{"formula": "transition state for the gas-phase protolysis reaction SiHCl2NH2 + NH3 → SiHCl(NH2)2 + HCl", "case": "singlet-state reaction", "xc": "ωB97X-D3(BJ)", "Si-Cl distance (breaking bond) [Å]": 3.19, "Mayer bond order of the breaking Si–Cl bond": 0.15, "H-N distance (breaking bond) [Å]": 1.19, "Mayer bond order of the breaking H–N bond": 0.56, "incipient Si–N bond distance [Å]": 1.81, "BO_Mayer(Si–N) of the forming bond": 0.90}